Relaxed structures from a DFT study of these cases:
- a Si dangling bond (backed by three C) with N in place of the Si near the interface of nitrided SiO2 on the polar faces of 4H-SiC
- a Si dangling bond (backed by three C) near the interface of nitrided SiO2 on the polar faces of 4H-SiC

They can include metastable forms and reference structures, such as a clean host or a free molecule. Learned potentials proposed many of the starting structures, and made any amorphous part.

A periodic cell (C83H2N14O62Si121, charge +2), relaxed in HSE06:
282
Lattice="11.0972 0 0 -0.4268 11.089 0 -0.4669 -0.38 26.8402" pbc="T T T"
C 7.993 0.699 0.564
C 2.034 2.059 0.734
C 3.291 7.288 0.705
C 0.207 7.942 0.694
C 10.134 2.937 0.822
C 6.341 6.514 0.766
C 1.218 5.056 0.89
N 8.377 8.785 0.916
N 5.409 9.565 0.897
N 10.548 10.968 0.926
N 5.011 1.375 0.955
N 7.099 3.606 1.002
N 4.198 4.282 1.004
N 9.251 5.821 1.038
N 2.454 10.248 0.971
Si 9.733 1.133 1.323
Si 5.03 7.852 1.295
Si 1.994 8.547 1.343
Si 10.05 9.285 1.308
Si 7.107 10.007 1.268
Si 1.581 0.323 1.373
Si 6.687 1.899 1.365
Si 3.763 2.587 1.38
Si 0.769 3.329 1.441
Si 8.78 4.133 1.449
Si 2.95 5.515 1.441
Si 8.05 7.074 1.417
Si 4.143 10.757 1.38
Si 5.846 4.776 1.452
Si -0.157 6.246 1.482
C 9.687 1.132 3.233
C 4.996 7.771 3.216
C 1.994 8.494 3.246
C 10.129 9.237 3.228
C 7.132 10.028 3.204
C 1.58 0.378 3.269
C 6.714 1.855 3.263
C 3.716 2.59 3.28
C 0.749 3.332 3.314
C 8.835 4.085 3.321
C 5.859 4.826 3.324
C 2.885 5.563 3.315
C -0.117 6.286 3.338
C 7.981 7.055 3.298
C 4.145 10.732 3.271
Si 8.842 10.486 3.849
Si 6.279 0.139 3.883
Si 3.289 0.869 3.898
Si 0.302 1.604 3.893
Si 8.41 2.351 3.898
Si 5.429 3.086 3.905
Si 2.456 3.828 3.921
Si 10.55 4.559 3.931
Si 7.56 5.326 3.927
Si 4.585 6.061 3.911
Si 1.593 6.785 3.915
Si 9.693 7.536 3.909
Si 6.701 8.297 3.861
Si 3.711 9.003 3.866
Si 0.726 9.737 3.878
C 6.278 0.136 5.793
C 3.291 0.873 5.798
C 0.302 1.607 5.793
C 8.414 2.35 5.8
C 5.434 3.089 5.802
C 2.448 3.834 5.813
C 10.55 4.568 5.818
C 7.559 5.322 5.816
C 4.582 6.06 5.807
C 1.588 6.79 5.813
C 9.691 7.537 5.805
C 6.697 8.281 5.779
C 3.712 9.002 5.783
C 0.731 9.736 5.784
C 8.841 10.48 5.765
Si 1.583 0.371 6.394
Si 9.692 1.111 6.392
Si 6.709 1.858 6.413
Si 3.728 2.599 6.409
Si 0.737 3.335 6.411
Si 8.836 4.083 6.406
Si 5.853 4.819 6.413
Si 2.876 5.562 6.413
Si -0.127 6.302 6.409
Si 7.982 7.048 6.402
Si 4.995 7.783 6.401
Si 2.01 8.512 6.417
Si 10.123 9.258 6.401
Si 7.133 9.999 6.388
Si 4.141 10.73 6.4
C 1.586 0.368 8.284
C 9.69 1.106 8.285
C 6.707 1.858 8.317
C 3.732 2.603 8.296
C 0.735 3.34 8.305
C 8.826 4.091 8.294
C 5.847 4.814 8.316
C 2.878 5.564 8.305
C -0.135 6.31 8.302
C 7.983 7.044 8.315
C 4.996 7.777 8.312
C 2.01 8.511 8.329
C 10.127 9.262 8.31
C 7.131 9.994 8.302
C 4.138 10.73 8.31
Si -0.112 -0.099 8.926
Si 7.989 0.628 8.92
Si 4.994 1.369 8.932
Si 2.033 2.082 8.886
Si 10.094 2.841 8.869
Si 7.132 3.586 8.933
Si 4.14 4.324 8.941
Si 1.164 5.098 8.894
Si 9.268 5.805 8.924
Si 6.272 6.537 8.903
Si 3.291 7.279 8.941
Si 0.299 8.022 8.946
Si 8.422 8.773 8.897
Si 5.418 9.503 8.902
Si 2.428 10.239 8.945
C 10.077 2.841 10.728
C -0.107 -0.089 10.835
C 4.987 1.367 10.834
C 2.039 2.076 10.754
C 7.135 3.584 10.838
C 1.163 5.122 10.766
C 6.276 6.533 10.828
C 8.429 8.779 10.824
C 5.413 9.493 10.83
C 7.988 0.62 10.851
C 4.141 4.329 10.857
C 9.262 5.809 10.866
C 3.296 7.275 10.879
C 0.291 8.021 10.863
C 2.422 10.234 10.862
Si 0.728 3.344 11.152
Si 7.974 7.06 11.342
Si 9.714 1.145 11.435
Si 6.69 1.857 11.442
Si 8.854 4.06 11.449
Si 5.013 7.764 11.395
Si 7.121 9.976 11.354
Si 4.126 10.739 11.448
Si 1.59 0.405 11.497
Si 3.696 2.603 11.46
Si 5.854 4.797 11.463
Si 2.849 5.543 11.495
Si -0.121 6.29 11.5
Si 1.998 8.504 11.482
Si 10.147 9.292 11.457
C 0.717 3.351 12.88
C 9.691 1.152 13.33
C 6.69 1.811 13.312
C 7.772 7.28 13.327
C 4.118 10.721 13.34
C 3.68 2.618 13.371
C 8.868 4.086 13.372
C 5.897 4.795 13.378
C 2.846 5.546 13.433
C 5.271 7.82 13.433
C 2.033 8.477 13.364
C 10.148 9.327 13.365
C 7.031 9.698 13.373
C 1.587 0.428 13.483
C -0.184 6.284 13.451
N 6.705 8.266 13.503
Si 0.349 1.846 13.902
Si 8.385 2.353 13.936
Si 2.208 3.751 13.899
Si -0.395 4.401 13.92
Si 7.591 5.37 13.917
Si 3.756 9.006 13.931
Si 8.808 10.495 13.936
Si 6.213 0.085 13.971
Si 3.317 0.903 14.006
Si 5.414 3.083 14.004
Si 9.638 7.665 13.974
Si 4.616 5.945 14.079
Si 1.555 6.751 14.096
Si 0.768 9.752 14.066
C 0.722 3.309 15.196
O 7.928 5.595 15.489
O 3.552 8.857 15.536
O 8.458 10.696 15.528
O 3.623 0.959 15.622
O 8.37 2.167 15.566
N 6.267 0.378 15.689
O 4.595 5.665 15.697
N 9.475 7.865 15.667
N 5.379 3.085 15.754
N 0.786 9.422 15.789
N 1.631 6.789 15.859
Si 7.885 0.738 16.197
Si 5.032 1.451 16.305
H 0.71 3.275 16.284
Si 2.167 8.414 16.288
Si 8.971 6.405 16.438
O 10.327 5.498 16.65
Si -0.585 8.825 16.694
Si 5.041 4.48 16.759
Si 0.591 6.268 17.179
O 6.166 5.168 17.698
O 8.192 6.831 17.747
O 0.016 7.702 17.696
O 7.894 0.841 17.764
O 3.946 3.925 17.844
O 2.603 8.424 17.808
O 9.851 9.787 17.791
O 4.887 1.506 17.908
Si 6.869 6.358 18.546
O 1.128 5.66 18.592
O 5.913 7.652 18.715
Si 3.994 2.58 18.775
O 0.24 0.734 18.892
O 2.507 1.997 18.954
Si 10.02 10.508 19.235
Si 7.604 0.349 19.276
Si 2.442 8.869 19.347
O 5.995 10.327 19.296
O 2.017 10.427 19.306
Si 1.71 0.761 19.584
O 8.542 10.759 19.747
Si 5.502 8.836 19.754
O 7.454 5.808 19.929
Si 0.672 6.373 20.033
O 3.911 8.801 19.992
O 7.428 1.699 20.131
O 10.138 6.198 20.113
O 1.402 7.841 20.052
O 4.623 2.771 20.231
O -0.368 9.847 20.566
O 8.926 3.864 20.83
Si 8.811 5.491 20.757
O 6.197 8.47 21.149
O 1.468 0.86 21.189
Si 7.922 2.688 21.33
O 1.197 5.677 21.395
Si 5.135 2.601 21.757
Si 0.225 10.692 21.848
O 6.553 3.374 21.874
O 5.452 1.067 22.181
O 8.577 6.079 22.229
O 7.63 10.406 22.159
O 8.642 1.828 22.496
Si 6.625 9.203 22.509
O 10.538 0.079 22.774
O 4.002 3.115 22.764
O 1.261 9.912 22.816
Si 8.978 0.327 23.006
Si 1.303 5.777 23.004
O 5.354 9.813 23.285
O 7.362 8.135 23.419
O 1.848 4.362 23.521
Si 7.74 6.584 23.495
O 2.351 6.913 23.463
Si 5.296 0.231 23.559
O 6.404 5.694 23.69
O -0.083 6.109 23.754
O 3.735 0.203 23.886
Si 3.193 3.661 24.039
Si 2.042 10.353 24.174
O 8.622 0.014 24.571
O 4.591 7.313 24.707
O 6.144 0.87 24.805
O 4.198 4.681 24.788
Si 5.297 5.859 24.841
O 8.648 6.527 24.81
Si 2.996 7.519 24.803
O 2.562 9.048 24.946
O 1.522 0.136 25.144
O 2.651 2.543 25.078
Si 10.134 6.046 25.108
O -0.044 2.163 25.236
O 8.282 2.362 25.373
Si 7.609 0.865 25.52
O 9.988 4.471 25.499
Si 1.435 1.657 25.689
Si 9.743 2.911 25.84
O 2.542 6.709 26.146
O -0.293 7.136 26.146
O 6.113 5.861 26.232
H 0.79 4.682 26.641

A periodic cell (C83H2N14O62Si121, charge +1, net moment 1 μB), relaxed in HSE06:
282
Lattice="11.0972 0 0 -0.4268 11.089 0 -0.4669 -0.38 26.8402" pbc="T T T"
C 7.994 0.701 0.563
C 2.036 2.061 0.733
C 3.292 7.291 0.706
C 0.209 7.944 0.695
C 10.135 2.939 0.822
C 6.341 6.516 0.766
C 1.219 5.059 0.889
N 8.378 8.786 0.913
N 5.41 9.566 0.895
N 10.549 10.97 0.923
N 5.012 1.377 0.952
N 7.1 3.608 0.999
N 4.199 4.284 1.001
N 9.252 5.823 1.035
N 2.455 10.249 0.968
Si 9.735 1.134 1.327
Si 5.031 7.854 1.301
Si 1.996 8.549 1.347
Si 10.051 9.287 1.312
Si 7.108 10.008 1.273
Si 1.582 0.325 1.377
Si 6.688 1.902 1.369
Si 3.764 2.589 1.383
Si 0.77 3.331 1.444
Si 2.95 5.517 1.444
Si 8.051 7.076 1.42
Si 4.144 10.758 1.383
Si 8.781 4.135 1.452
Si 5.847 4.777 1.455
Si -0.156 6.248 1.485
C 9.688 1.134 3.232
C 4.997 7.773 3.216
C 1.995 8.496 3.245
C 10.13 9.238 3.227
C 7.134 10.03 3.203
C 1.582 0.38 3.268
C 6.715 1.856 3.261
C 3.717 2.592 3.279
C 0.75 3.334 3.313
C 8.836 4.087 3.32
C 5.86 4.828 3.322
C 2.886 5.565 3.313
C -0.116 6.287 3.337
C 7.982 7.056 3.296
C 4.145 10.733 3.269
Si 6.28 0.141 3.887
Si 3.29 0.87 3.902
Si 0.304 1.605 3.897
Si 8.411 2.352 3.902
Si 5.431 3.088 3.909
Si 2.457 3.83 3.925
Si 10.551 4.561 3.935
Si 7.561 5.328 3.932
Si 4.587 6.063 3.915
Si 1.594 6.787 3.919
Si 9.694 7.538 3.914
Si 6.702 8.298 3.867
Si 3.712 9.005 3.872
Si 0.727 9.739 3.882
Si 8.843 10.487 3.854
C 6.279 0.138 5.79
C 3.292 0.875 5.797
C 0.303 1.609 5.792
C 8.415 2.352 5.798
C 5.435 3.091 5.8
C 2.45 3.835 5.812
C 10.551 4.57 5.817
C 7.56 5.324 5.814
C 4.583 6.062 5.804
C 1.59 6.791 5.812
C 9.692 7.538 5.803
C 6.699 8.283 5.777
C 3.714 9.004 5.781
C 0.733 9.737 5.782
C 8.841 10.481 5.763
Si 1.585 0.372 6.399
Si 9.693 1.111 6.397
Si 6.71 1.859 6.418
Si 3.73 2.6 6.413
Si 0.738 3.336 6.415
Si 8.836 4.085 6.411
Si 5.854 4.821 6.419
Si 2.878 5.564 6.418
Si -0.126 6.305 6.415
Si 7.983 7.05 6.411
Si 4.997 7.784 6.41
Si 2.012 8.513 6.423
Si 10.124 9.26 6.408
Si 7.133 10 6.398
Si 4.143 10.731 6.407
C 1.587 0.368 8.284
C 9.691 1.107 8.283
C 6.709 1.86 8.315
C 3.734 2.604 8.296
C 0.737 3.341 8.304
C 8.828 4.092 8.292
C 5.849 4.817 8.313
C 2.88 5.565 8.304
C -0.133 6.312 8.3
C 7.985 7.046 8.31
C 4.997 7.778 8.306
C 2.012 8.512 8.328
C 10.128 9.264 8.306
C 7.131 9.995 8.297
C 4.14 10.73 8.308
Si -0.112 -0.101 8.93
Si 7.989 0.626 8.929
Si 4.997 1.368 8.935
Si 2.035 2.083 8.888
Si 10.093 2.841 8.872
Si 7.133 3.589 8.936
Si 4.144 4.327 8.945
Si 1.165 5.101 8.896
Si 9.267 5.809 8.933
Si 6.275 6.542 8.918
Si 0.299 8.025 8.95
Si 8.421 8.775 8.913
Si 5.421 9.5 8.918
Si 2.432 10.239 8.949
Si 3.296 7.281 8.95
C 10.08 2.841 10.727
C -0.106 -0.09 10.838
C 7.988 0.62 10.845
C 4.991 1.367 10.835
C 2.043 2.076 10.754
C 7.137 3.588 10.837
C 1.165 5.121 10.764
C 6.278 6.537 10.818
C 8.427 8.783 10.811
C 5.414 9.49 10.821
C 4.145 4.331 10.857
C 9.263 5.812 10.858
C 3.298 7.276 10.875
C 0.291 8.023 10.864
C 2.425 10.234 10.864
Si 0.73 3.344 11.15
Si 9.709 1.144 11.436
Si 6.697 1.859 11.441
Si 8.857 4.068 11.448
Si 7.975 7.068 11.384
Si 5.017 7.763 11.434
Si 7.117 9.975 11.4
Si 4.137 10.731 11.449
Si 1.591 0.403 11.498
Si 3.702 2.603 11.46
Si 5.862 4.811 11.464
Si 2.852 5.548 11.494
Si -0.124 6.29 11.497
Si 2.001 8.502 11.484
Si 10.133 9.289 11.46
C 0.723 3.348 12.878
C 9.694 1.153 13.333
C 6.694 1.821 13.312
C 7.813 7.241 13.3
C 7.049 9.752 13.34
C 4.129 10.716 13.344
C 3.686 2.618 13.371
C 8.874 4.089 13.371
C 5.904 4.807 13.382
C 2.849 5.545 13.433
C 5.233 7.806 13.41
C 2.03 8.478 13.368
C 10.138 9.324 13.372
C 1.591 0.426 13.485
C -0.178 6.282 13.45
N 6.707 8.264 13.533
Si 0.35 1.843 13.898
Si 8.391 2.359 13.932
Si 2.213 3.752 13.895
Si -0.391 4.401 13.912
Si 7.607 5.388 13.922
Si 3.764 8.995 13.935
Si 8.789 10.493 13.942
Si 6.237 0.082 13.964
Si 3.328 0.897 14.002
Si 5.422 3.095 13.996
Si 9.621 7.651 13.97
Si 4.621 5.969 14.073
Si 1.557 6.75 14.089
Si 0.757 9.748 14.063
C 0.726 3.31 15.192
O 7.928 5.557 15.513
O 3.539 8.884 15.546
O 3.634 0.962 15.621
O 8.376 2.176 15.566
O 8.494 10.71 15.552
N 6.282 0.383 15.689
O 4.597 5.673 15.698
N 9.474 7.848 15.673
N 5.383 3.09 15.751
N 0.773 9.425 15.795
N 1.631 6.793 15.86
Si 7.901 0.744 16.192
Si 5.046 1.454 16.295
H 0.713 3.278 16.28
Si 2.159 8.424 16.283
Si 8.971 6.387 16.437
Si 5.04 4.484 16.747
O 10.333 5.49 16.665
Si -0.595 8.814 16.692
Si 0.595 6.271 17.175
O 6.155 5.166 17.71
O 0.02 7.701 17.704
O 7.902 0.853 17.765
O 3.944 3.927 17.839
O 8.203 6.815 17.756
O 2.595 8.43 17.809
O 9.837 9.765 17.804
O 4.895 1.508 17.904
Si 6.872 6.354 18.542
O 1.133 5.664 18.595
O 5.926 7.656 18.714
Si 3.999 2.582 18.762
O 0.251 0.721 18.879
O 2.512 1.997 18.955
Si 10.02 10.504 19.23
Si 7.61 0.359 19.27
Si 2.447 8.869 19.346
O 6.006 10.33 19.3
O 2.031 10.43 19.329
Si 1.715 0.761 19.579
Si 5.51 8.838 19.748
O 8.552 10.784 19.757
O 7.448 5.811 19.936
Si 0.674 6.379 20.028
O 3.92 8.798 19.987
O 7.423 1.705 20.133
O 10.138 6.204 20.118
O 1.409 7.845 20.063
O 4.623 2.774 20.226
O -0.369 9.848 20.568
O 8.925 3.87 20.836
Si 8.809 5.497 20.756
O 6.199 8.472 21.149
O 1.458 0.871 21.184
Si 7.919 2.692 21.329
O 1.194 5.679 21.394
Si 5.132 2.603 21.749
Si 0.223 10.699 21.843
O 6.55 3.376 21.877
O 5.45 1.069 22.178
O 8.578 6.085 22.23
O 7.63 10.409 22.162
O 8.64 1.831 22.496
Si 6.624 9.205 22.508
O 10.537 0.081 22.776
O 3.999 3.116 22.759
O 1.263 9.923 22.812
Si 8.977 0.331 23.007
Si 1.299 5.781 23.001
O 5.352 9.817 23.283
O 7.359 8.139 23.421
O 1.847 4.366 23.519
Si 7.741 6.588 23.495
O 2.346 6.917 23.462
Si 5.297 0.236 23.558
O 6.406 5.696 23.69
O -0.085 6.11 23.755
O 3.738 0.209 23.887
Si 3.192 3.663 24.035
Si 2.042 10.36 24.172
O 8.623 0.017 24.571
O 4.589 7.316 24.694
O 6.147 0.873 24.802
O 4.198 4.684 24.781
Si 5.296 5.863 24.839
O 8.649 6.532 24.81
Si 2.995 7.523 24.801
O 2.562 9.053 24.939
O 1.522 0.141 25.141
O 2.65 2.546 25.073
Si 10.133 6.048 25.11
O -0.043 2.167 25.235
O 8.284 2.364 25.371
Si 7.611 0.866 25.524
O 9.986 4.472 25.495
Si 1.435 1.66 25.693
Si 9.744 2.913 25.843
O 2.547 6.714 26.144
O -0.292 7.138 26.145
O 6.108 5.87 26.229
H 0.791 4.683 26.64

A periodic cell (C83H2N14O62Si121), relaxed in HSE06:
282
Lattice="11.0972 0 0 -0.4268 11.089 0 -0.4669 -0.38 26.8402" pbc="T T T"
C 7.992 0.699 0.56
C 2.034 2.06 0.73
C 3.29 7.289 0.704
C 0.207 7.942 0.693
C 10.133 2.937 0.82
C 6.338 6.515 0.764
N 5.009 1.376 0.948
C 1.217 5.057 0.885
N 8.376 8.784 0.91
N 5.408 9.564 0.891
N 10.547 10.968 0.919
N 7.098 3.606 0.994
N 4.197 4.283 0.996
N 9.25 5.821 1.03
N 2.452 10.247 0.964
Si 9.733 1.132 1.327
Si 5.028 7.852 1.303
Si 1.994 8.548 1.347
Si 10.049 9.285 1.314
Si 7.106 10.006 1.274
Si 1.58 0.323 1.377
Si 6.685 1.901 1.37
Si 3.763 2.588 1.384
Si 0.769 3.33 1.444
Si 2.948 5.515 1.444
Si 8.048 7.074 1.42
Si 4.142 10.756 1.384
Si 8.778 4.134 1.453
Si 5.845 4.776 1.455
Si -0.159 6.247 1.485
C 9.686 1.132 3.229
C 4.994 7.771 3.213
C 1.993 8.494 3.242
C 10.128 9.236 3.223
C 7.131 10.028 3.199
C 1.58 0.378 3.264
C 6.713 1.854 3.257
C 3.715 2.59 3.276
C 0.748 3.332 3.309
C 8.834 4.085 3.317
C 5.858 4.826 3.318
C 2.884 5.563 3.31
C -0.118 6.285 3.334
C 7.98 7.055 3.292
C 4.143 10.732 3.266
Si 6.278 0.139 3.89
Si 3.288 0.868 3.904
Si 0.302 1.603 3.898
Si 8.409 2.351 3.903
Si 5.429 3.087 3.91
Si 2.456 3.828 3.927
Si 10.549 4.559 3.936
Si 7.559 5.326 3.934
Si 4.585 6.061 3.917
Si 1.592 6.785 3.921
Si 9.692 7.536 3.916
Si 6.7 8.296 3.87
Si 3.71 9.004 3.874
Si 0.725 9.737 3.884
Si 8.841 10.485 3.856
C 6.277 0.136 5.787
C 3.29 0.873 5.794
C 0.301 1.606 5.788
C 8.413 2.349 5.794
C 5.434 3.09 5.796
C 2.448 3.833 5.808
C 10.55 4.568 5.814
C 7.559 5.322 5.811
C 4.581 6.06 5.801
C 1.589 6.789 5.809
C 9.69 7.536 5.799
C 6.697 8.281 5.773
C 3.712 9.002 5.778
C 0.73 9.735 5.779
C 8.839 10.479 5.76
Si 1.583 0.369 6.403
Si 9.691 1.108 6.4
Si 6.708 1.856 6.422
Si 3.729 2.598 6.417
Si 0.736 3.334 6.418
Si 8.834 4.083 6.414
Si 5.853 4.819 6.424
Si 2.877 5.562 6.422
Si -0.127 6.303 6.418
Si 7.981 7.048 6.417
Si 4.995 7.782 6.415
Si 2.01 8.512 6.427
Si 10.121 9.257 6.412
Si 7.131 9.997 6.404
Si 4.141 10.728 6.413
C 1.586 0.365 8.283
C 9.69 1.104 8.279
C 6.707 1.858 8.311
C 3.733 2.602 8.294
C 0.735 3.338 8.3
C 8.827 4.089 8.287
C 5.848 4.816 8.309
C 2.879 5.563 8.3
C -0.134 6.31 8.295
C 7.983 7.044 8.305
C 4.994 7.776 8.301
C 2.01 8.511 8.324
C 10.125 9.261 8.303
C 7.129 9.993 8.292
C 4.139 10.727 8.306
Si -0.115 -0.104 8.935
Si 7.986 0.623 8.935
Si 4.997 1.364 8.939
Si 2.034 2.08 8.891
Si 10.091 2.838 8.874
Si 7.131 3.588 8.94
Si 4.144 4.326 8.949
Si 1.164 5.099 8.898
Si 9.265 5.808 8.938
Si 6.273 6.543 8.929
Si 8.416 8.773 8.923
Si 5.421 9.495 8.93
Si 3.295 7.28 8.958
Si 0.296 8.023 8.954
Si 2.431 10.236 8.954
C 10.079 2.838 10.724
C -0.108 -0.094 10.838
C 7.986 0.619 10.835
C 4.99 1.364 10.834
C 2.043 2.072 10.751
C 7.136 3.588 10.835
C 1.165 5.116 10.76
C 9.264 5.809 10.845
C 6.276 6.537 10.814
C 8.422 8.782 10.805
C 5.411 9.485 10.818
C 4.146 4.329 10.856
C 3.295 7.274 10.866
C 0.287 8.022 10.863
C 2.425 10.231 10.864
Si 0.729 3.34 11.149
Si 9.702 1.139 11.437
Si 6.7 1.857 11.441
Si 8.858 4.071 11.446
Si 7.972 7.069 11.415
Si 7.112 9.971 11.434
Si 1.59 0.397 11.501
Si 3.704 2.601 11.461
Si 5.865 4.819 11.47
Si 2.852 5.55 11.493
Si -0.129 6.286 11.495
Si 5.017 7.758 11.474
Si 2 8.495 11.486
Si 10.12 9.283 11.466
Si 4.143 10.722 11.455
C 0.725 3.341 12.875
C 9.693 1.151 13.333
C 6.693 1.827 13.311
C 7.832 7.219 13.286
C 7.056 9.777 13.326
C 4.135 10.709 13.347
C 3.687 2.614 13.37
C 8.876 4.089 13.368
C 5.907 4.815 13.384
C 2.848 5.541 13.431
C -0.174 6.276 13.446
C 5.211 7.797 13.399
C 2.025 8.476 13.371
C 10.127 9.318 13.376
C 1.591 0.421 13.485
N 6.709 8.26 13.667
Si 0.347 1.838 13.894
Si 8.392 2.362 13.927
Si 2.215 3.75 13.888
Si -0.39 4.398 13.902
Si 7.619 5.407 13.921
Si 3.774 8.975 13.937
Si 8.763 10.488 13.943
Si 6.259 0.072 13.955
Si 3.335 0.888 13.998
Si 5.427 3.103 13.988
Si 9.599 7.633 13.961
Si 4.623 5.998 14.065
Si 1.555 6.746 14.08
Si 0.745 9.741 14.059
C 0.727 3.308 15.185
O 7.924 5.523 15.529
O 3.637 0.964 15.621
O 8.379 2.179 15.564
O 3.522 8.908 15.552
O 8.521 10.716 15.569
N 6.291 0.385 15.69
N 5.383 3.091 15.748
O 4.591 5.675 15.697
N 9.476 7.83 15.674
N 0.759 9.427 15.799
N 1.626 6.797 15.857
Si 7.91 0.742 16.184
Si 5.055 1.453 16.284
H 0.713 3.279 16.273
Si 2.148 8.432 16.275
Si 8.966 6.372 16.429
Si 5.035 4.486 16.733
O 10.333 5.481 16.676
Si -0.607 8.803 16.686
Si 0.591 6.273 17.167
O 6.143 5.159 17.718
O 0.018 7.7 17.71
O 7.91 0.86 17.762
O 3.939 3.927 17.833
O 8.211 6.797 17.762
O 2.583 8.433 17.807
O 9.822 9.744 17.814
O 4.899 1.508 17.899
Si 6.872 6.347 18.532
O 1.133 5.666 18.594
Si 4.002 2.582 18.748
O 5.934 7.655 18.711
O 0.26 0.707 18.867
O 2.515 1.995 18.957
Si 10.018 10.498 19.223
Si 7.615 0.365 19.26
Si 2.45 8.865 19.341
O 6.017 10.329 19.304
O 2.042 10.429 19.35
Si 1.718 0.758 19.575
Si 5.516 8.836 19.739
O 8.56 10.807 19.767
O 7.44 5.809 19.938
Si 0.672 6.382 20.017
O 3.925 8.792 19.98
O 7.414 1.708 20.131
O 10.135 6.207 20.121
O 1.414 7.844 20.07
O 4.622 2.776 20.218
O -0.374 9.844 20.567
Si 8.804 5.5 20.749
O 8.922 3.872 20.839
O 6.196 8.468 21.147
O 1.445 0.876 21.18
Si 7.915 2.692 21.325
O 1.187 5.678 21.388
Si 5.128 2.602 21.739
Si 0.218 10.699 21.836
O 6.546 3.374 21.88
O 5.444 1.068 22.173
O 8.574 6.088 22.227
O 7.628 10.404 22.162
O 8.637 1.829 22.492
Si 6.618 9.202 22.504
O 10.535 0.077 22.776
O 3.995 3.114 22.752
O 1.261 9.927 22.807
Si 8.975 0.329 23.003
Si 1.293 5.78 22.993
O 5.348 9.817 23.279
O 7.349 8.137 23.423
O 1.844 4.366 23.513
Si 7.737 6.587 23.492
O 2.339 6.916 23.458
Si 5.296 0.237 23.553
O 6.403 5.693 23.688
O -0.089 6.108 23.752
O 3.736 0.21 23.887
Si 3.188 3.661 24.027
Si 2.04 10.361 24.166
O 8.621 0.016 24.569
O 4.584 7.313 24.682
O 6.147 0.873 24.796
O 4.194 4.682 24.774
Si 5.291 5.861 24.836
O 8.646 6.53 24.807
Si 2.99 7.522 24.797
O 2.559 9.052 24.931
O 1.52 0.141 25.136
O 2.645 2.545 25.066
Si 10.13 6.046 25.109
O -0.045 2.166 25.232
O 8.283 2.362 25.367
Si 7.609 0.864 25.524
O 9.982 4.469 25.489
Si 1.433 1.66 25.692
Si 9.742 2.911 25.843
O 2.547 6.714 26.14
O -0.295 7.137 26.141
O 6.102 5.872 26.225
H 0.789 4.682 26.636
